First-principles data

CrNiPt3 (space group Cmcm, orthorhombic)
functional: DFT-r2SCAN
G-modulus: 103 GPa
Young's modulus: 268 GPa
negative ratio of transverse to axial strain: 0.30
density ρ: 16.5 g cm⁻³
B: 224 GPa
universal elastic anisotropy (A_U): 0.44